Computed values

Crystal, Space group, System, Theory, Remark, Unstable stacking fault energy (also relaxed sideways) [mJ/m²]
C, "Fd-3m, no. 227", "1/2[1-10](111) slip, in the shuffle set, with 2×10²⁰ free holes per cm³", PBEsol on r2SCAN geometries, not checked against measurements, 8880